Calculated properties

clean tungsten (110) surface, reaction HfCp(NMe2)3 → C11H22HfN3* + H* (by C-H scission; HfCp(NMe2)3 = (cyclopentadienyl)tris(dimethylamido)hafnium) at a full inhibitor layer of butanal (bound by butanal → C4H7O* + ½ H2; 4.0 per nm²), less one molecule per cell,, 1.48 nm² cell, gas at 10 Pa by transition-state theory on rev-vdW-DF2//r²SCAN+rVV10 (remark: not checked against measurements; other bonds change too; with estimated vibrations) -> lg(r_net / s⁻¹) per site, competing pathways excluded, T = 150 °C -2.8, lg(r_net / s⁻¹) per site, competing pathways excluded, T = 250 °C -3.6, lg(r_net / s⁻¹) per site, competing pathways excluded, T = 350 °C -4.1